According to PBEsol, CrHfC in P3m1, #156 has an unscreened plasma frequency along c of 2.318 eV, a direction-averaged ρλ of 11.43 10⁻¹⁶ Ω m², a basal-plane ρλ of 9.416 10⁻¹⁶ Ω m² and a c-axis resistivity–mean free path product of 20.00 10⁻¹⁶ Ω m².
According to PBE0@PBE, Mg<sub>2</sub>STe in P3m1, #156 ((11-20) plane strained biaxially by -2%) has a theoretical minimum vertical band gap of 3.006 eV.
At the MACE-MPA-0 (machine-learned potential) level, Ni<sub>2</sub>PI in R-3m, #166 (remark: doubtful: it relaxed to a cell whose proportions differ from the given one's by over 8%) shows a mean atomic volume of 18.3 Å^3/atom.
At the r2SCAN level, TiSi<sub>2</sub>O<sub>6</sub> in C222, #21 (using the Si<sub>2</sub>GeO<sub>6</sub> cell parameters) shows a theoretical minimum vertical band gap of 5.014 eV.
At the r2SCAN level, Zn<sub>2</sub>Hg<sub>3</sub>Cd<sub>3</sub>Se<sub>8</sub> in Cmm2, #35 (remark: without LO-TO splitting) shows a maximum zone-center phonon frequency (no LO-TO splitting) of 210 cm-1.
According to PBE+D2, AlN in Fm-3m (+0.8% biaxial strain in the (111) plane) has a minimum optical phonon frequency ω<sub>min</sub> at the Γ point (imaginary modes negative) of 440.8 cm-1.
According to PBEsol, GaN ((0001) plane strained biaxially by +0.75%) has an E<sub>strained</sub> − E<sub>unstrained</sub> of 1.598 meV/atom and an average of the two in-plane principal stresses (tension taken as positive) of 3.126 GPa.
At the GLLB-SC level, HfSiC<sub>2</sub> in P6<sub>3</sub>mc, #186 shows a m<sub>h</sub>* (harmonic average over directions) of 0.641 m_0.
According to HSE06@PBE, InKCs<sub>2</sub>I<sub>6</sub> in Fm-3m, #225 ((001) plane strained biaxially by +2.4%) has a theoretical minimum vertical band gap of 2.102 eV.
According to PBEsol, NaV2O5 in Cmcm has a largest local spin magnetic moment μ<sub>spin</sub> of 0.537 μ_B.
At the PBE level, Ta<sub>3</sub>O<sub>7</sub>F in Cmmm, #65 shows a theoretical band gap of 2.26 eV.
According to MACE-MPA-0+D3(BJ) (machine-learned potential), Ba3ZrTi2O9 in Amm2 has a mean atomic volume of 14.0 Å^3/atom.
At the PBEsol level, Ag<sub>4</sub>S<sub>3</sub> in R-3m, #166 shows a ρ of 6.970 g/cm3, a mean nearest-neighbour (NN) spacing of 2.574 angstrom, a unit-cell edge length a of 3.877 angstrom, a lattice parameter c of 28.97 angstrom and a mean radius of the first coordination shell around the sulfur site of 2.632 angstrom.
At the PBE level, Ni<sub>3</sub>CoSi<sub>8</sub> in Pmmm, #47 ((001) plane strained biaxially by -1%) shows a unit-cell edge length a of 3.790 angstrom, a length of lattice vector b of 5.347 angstrom, a lattice parameter c of 7.717 angstrom, a ρ of 4.881 g/cm3, a mean nearest-neighbour (NN) spacing of 2.319 angstrom and a d<sub>min</sub>(Si–first shell) of 2.313 angstrom.
According to GW (G0W0@PBE), wurtzite CdS in P63mc has a theoretical band gap of 1.89 eV. Experimentally, it has a band gap of 2.42 eV (wurtzite, at Γ).
According to HSE06, AlAgTe<sub>2</sub> in I-42d, #122 (under uniaxial strain of -1.5% in the [100] direction) has a theoretical minimum vertical band gap of 2.125 eV. Experiment gives unstrained AlAgTe2 (chalcopyrite, I-42d) a band gap of 2.27 eV (300 K).